compound; system; theory; remark; result
hydroxylated monoclinic ZrO2(001) surface (7.5 bridging OH/nm²); "N atom (in C6H18N3Zr; bonded to 2 C and Zr, and to Zr of the surface) of the adsorbed product of the step O-H* + Zr(NMe2)4 → O-Zr(NMe2)3* + HNMe2, θ = 0.93 nm⁻²"; PBEsol ΔSCF on r2SCAN+rVV10 geometries; "not checked against measurements; the product may have lower forms"; core-level N 1s binding-energy shift (relative to N bonded to 2 C and Zr in gaseous Zr(NMe2)4) -0.07 eV
HfO2 (orthorhombic, Pca21, polar) with 3.12% of the anions replaced by S; mechanically free Hf32O62S2 cell, single-domain switching, spacer layers turning polar and polar layers nonpolar; r2SCAN+rVV10; -; "volume per cation site (at the transition state) 35.47 Å³; calculated band gap (at the transition state) 3.5 eV"